First-principles data

Ta(110) (clean surface), surface Ta atom (bonded to 10 Ta, and to C and O of the adsorbate; level with the adsorbate-free surface's top heavy atom; one of 4 alike) beside the adsorbed product of the step Ru(dmbd)(CO)3 → Ru(dmbd)(CO)2* + CO* (dmbd = 2,3-dimethylbutadiene), at a coverage of 0.81/nm² by RPBE ΔSCF on r2SCAN+rVV10 geometries (remark: its lab check passed, but had no case like this; the product may have lower forms) => Ta 4f7/2 BE (vs. EF, one-point calibration to experiment) 22.19 eV, Ta 4f7/2 BE shift from the substrate signal 0.62 eV
Ir(111) (clean surface), Ta atom (bonded to 4 N, and to Ir of the surface) of intact adsorbed Ta(NtBu)(NEt2)3, at a coverage of 0.63/nm² by RPBE ΔSCF on r2SCAN+rVV10 geometries (remark: its lab check passed, but had no case like this; its calibration, in a metal, may not carry over; less sure for a transition metal in a compound) => Ta 4f7/2 BE (vs. EF, one-point calibration to experiment) 23.68 eV
bare θ-TaN(0001), ending in Ta, surface Ta atom (bonded to 3 N, and to Cl and Mo of the adsorbate; 0.1 Å above the adsorbate-free surface's top heavy atom) beside reacted MoCl5 (split into Cl2Mo (on Ta) and 3 × Cl (on Ta)), at a coverage of 1.12/nm² by r2SCAN ΔSCF on r2SCAN+rVV10 geometries (remark: its lab check passed, but had no case like this; the surface is metastable, as it has a lower form; its calibration, in a metal, may not carry over; other products may be lower) => Ta 4f7/2 BE (vs. EF, one-point calibration to experiment) 22.86 eV
pristine (0001) facet of β-phase Si3N4, Ta atom (bonded to 5 N, and to N of the surface) of intact adsorbed Ta(NMe2)5, at a coverage of 0.67/nm² by HSE06 ΔSCF on r2SCAN+rVV10 geometries (remark: its lab check passed, but had no case like this; the surface is metastable, as it has a lower form; its calibration, in a metal, may not carry over; at best metastable, as a reacted form is lower; less sure, as electrons probably drifted into a level that the hole pulls down; less sure for a transition metal in a compound) => Ta 4f7/2 core ionization energy (relative to the vacuum level of the surface with no adsorbate, calibrated using one experimental peak) 31.43 eV